{"formula": "hexagonal LiN2Re", "sg": "P6_3/mmc, hexagonal", "xc": "HSE06", "theoretical smallest direct band-gap energy Eg,dir [eV]": 2.98, "theoretical energy gap including spin-orbit interaction [eV]": 0.78, "ρ_calc [g/cm3]": 10.16, "ΔE vs. competing phases [meV per atom]": -192}
{"formula": "orthorhombic CsFeO6Ti2", "sg": "Immm, orthorhombic", "xc": "r2SCAN+U", "theoretical smallest direct band-gap energy Eg,dir [eV]": 3.03}
{"formula": "rhombohedral AgBiK4Te", "sg": "R3m, rhombohedral", "xc": "HSE06", "theoretical smallest direct band-gap energy Eg,dir [eV]": 1.01, "theoretical energy gap including spin-orbit interaction [eV]": 0.55}
{"formula": "trigonal Mg5N4Sr", "sg": "P-3m1, trigonal", "xc": "HSE06", "theoretical smallest direct band-gap energy Eg,dir [eV]": 2.77, "theoretical energy gap including spin-orbit interaction [eV]": 2.77, "ρ_calc [g/cm3]": 3.45, "ΔE vs. competing phases [meV per atom]": 82}
{"formula": "monoclinic SrSeO3 (strontium selenite)", "sg": "P2_1/m, monoclinic", "xc": "HSE06", "theoretical smallest direct band-gap energy Eg,dir [eV]": 5.11}
{"formula": "monoclinic Al4H6C3(BP4O16)(PO4)", "sg": "P2_1, monoclinic", "xc": "HSE06", "theoretical smallest direct band-gap energy Eg,dir [eV]": 6.79, "ρ_calc [g/cm3]": 2.13, "ΔE vs. competing phases [meV per atom]": 29}
{"formula": "trigonal S7Se2", "sg": "P3_1, trigonal", "xc": "HSE06", "theoretical smallest direct band-gap energy Eg,dir [eV]": 3.12}
{"formula": "orthorhombic Be2GaGe2N5", "sg": "C222_1, orthorhombic", "xc": "HSE06", "theoretical smallest direct band-gap energy Eg,dir [eV]": 4.40, "theoretical energy gap including spin-orbit interaction [eV]": 4.40}
{"formula": "monoclinic BaSSeSn", "sg": "P2_1/c, monoclinic", "xc": "HSE06", "theoretical smallest direct band-gap energy Eg,dir [eV]": 2.07, "theoretical energy gap including spin-orbit interaction [eV]": 2.05}
{"formula": "tetragonal ordered AlSb0.2As0.8", "sg": "I-4, tetragonal", "xc": "HSE06", "theoretical smallest direct band-gap energy Eg,dir [eV]": 2.36}
{"formula": "Na3Si2B6", "sg": "P-3m1", "xc": "HSE06", "theoretical smallest direct band-gap energy Eg,dir [eV]": 1.71}
{"formula": "Ba3SnSeS3", "sg": "R3m", "xc": "HSE06", "theoretical smallest direct band-gap energy Eg,dir [eV]": 2.01, "theoretical energy gap including spin-orbit interaction [eV]": 1.93}
{"formula": "monoclinic F3H3Hg2O2", "sg": "P2_1, monoclinic", "xc": "HSE06", "theoretical smallest direct band-gap energy Eg,dir [eV]": 3.01, "theoretical energy gap including spin-orbit interaction [eV]": 2.91}
{"formula": "monoclinic Na3SbO4 (trisodium antimonate)", "sg": "P2/c, monoclinic", "xc": "r²SCAN", "theoretical smallest direct band-gap energy Eg,dir [eV]": 3.07}
{"formula": "SbOF3", "sg": "P21/m", "xc": "HSE06", "theoretical smallest direct band-gap energy Eg,dir [eV]": 5.44, "theoretical energy gap including spin-orbit interaction [eV]": 5.12}
{"formula": "orthorhombic Be4CdPo3Te2", "sg": "Imm2, orthorhombic", "xc": "r²SCAN", "theoretical smallest direct band-gap energy Eg,dir [eV]": 1.40}
{"formula": "tetragonal ordered Hg0.25Cd0.75O", "sg": "I-42m, tetragonal", "xc": "HSE06", "theoretical smallest direct band-gap energy Eg,dir [eV]": 0.48, "theoretical energy gap including spin-orbit interaction [eV]": 0.43}
{"formula": "Zn3B7As2N7", "sg": "P3", "xc": "HSE06", "theoretical smallest direct band-gap energy Eg,dir [eV]": 3.65, "theoretical energy gap including spin-orbit interaction [eV]": 3.51}
{"formula": "orthorhombic AsCdInTe", "sg": "Pmn2_1, orthorhombic", "xc": "HSE06", "theoretical smallest direct band-gap energy Eg,dir [eV]": 0.75, "theoretical energy gap including spin-orbit interaction [eV]": 0.54}
{"formula": "hexagonal Mg2O3Ti", "sg": "P-6m2, hexagonal", "xc": "HSE06", "theoretical smallest direct band-gap energy Eg,dir [eV]": 2.32}
{"formula": "trigonal Ir2Mg6O9", "sg": "P-31m, trigonal", "xc": "HSE06", "theoretical smallest direct band-gap energy Eg,dir [eV]": 3.79, "theoretical energy gap including spin-orbit interaction [eV]": 3.57}
{"formula": "cubic NaO3Ru", "sg": "Pn-3, cubic", "xc": "HSE06", "theoretical smallest direct band-gap energy Eg,dir [eV]": 1.89}
{"formula": "hexagonal Ba3O9Ru2Sr", "sg": "P6_3/mmc, hexagonal", "xc": "HSE06", "theoretical smallest direct band-gap energy Eg,dir [eV]": 2.67}
{"formula": "orthorhombic InMgPSe", "sg": "Pmn2_1, orthorhombic", "xc": "HSE06", "theoretical smallest direct band-gap energy Eg,dir [eV]": 2.16}